Calculated properties

ordered PtTe0.5S0.5 (Fmmm, #69); PET-OMAD-S (machine-learned potential) (remark: doubtful: the cell and its end members may not have kept one structure); energy of mixing from PtS and PtTe in the P42/mmc structure: 116.9 meV/atom
ordered PtTe0.75S0.25 (I-42m, #121); DFT-PBEsol (remark: doubtful: the cell and its end members may not have kept one structure); energy of mixing from PtS and PtTe in the P42/mmc structure: 67.30 meV/atom